First-principles data

- cubic ScOs2Ga (space group Fm-3m, no. 225): DFT-PBE net moment 0.00 μB per atom
- KPbLuF6 (space group Cmc21): DFT-PBE net moment 0.00 μB per atom
- ReOs6 (space group P63/m): DFT-r2SCAN net moment 0.00 μB per atom
- rhombohedral CaSm4Ni2B6 (space group R-3m, no. 166): DFT-r2SCAN (remark: 4f moments left out) net moment 0.00 μB per atom
- trigonal BaIr2Sb2 (space group P3221, no. 154): DFT-r2SCAN net moment 0.00 μB per atom
- orthorhombic ScVRe (space group Cmcm, no. 63): DFT-r2SCAN net moment 0.00 μB per atom
- orthorhombic AgNiF3 (space group Cmmm, no. 65): r²SCAN+U net moment 0.00 μB per atom
- monoclinic CdFe2F6 (space group C2/c, no. 15): DFT-r2SCAN net moment 0.00 μB per atom
- trigonal LiMnNiSi (space group P-3m1, no. 164): DFT-r2SCAN net moment 0.96 μB per atom
- LiCuFeF6 (space group C2): DFT-r2SCAN net moment 0.00 μB per atom
- hexagonal Zr6CoCd2 (space group P-62m, no. 189): DFT-PBE net moment 0.00 μB per atom
- monoclinic Si2OF6 (space group C2/m, no. 12): r²SCAN+D4 net moment 0.00 μB per atom
- GaSbCl6 (space group Cc): r²SCAN+rVV10 net moment 0.00 μB per atom
- rhombohedral Y2GeTe (space group R-3m, no. 166): DFT-PBE net moment 0.00 μB per atom
- tetragonal Se (space group I41/acd, no. 142): DFT-PBE net moment 0.00 μB per atom
- EuAsO4 (space group I41/a): DFT-r2SCAN (remark: the magnetic order is undecided) net moment 1.00 μB per atom